{"compound": "α-Al2O3", "space_group": "R-3c", "system": "C on O's site next to Ca on Al's site, in its lowest form at each charge", "method": "DD-r2SCAN", "remark": "the pair may not be bound; not checked against measurements", "defect relaxation volume in charge state -2 at EF = E_VBM [Å3]": 20.3, "V_rel (q = -2, EF = CBM) [Å3]": 4.2}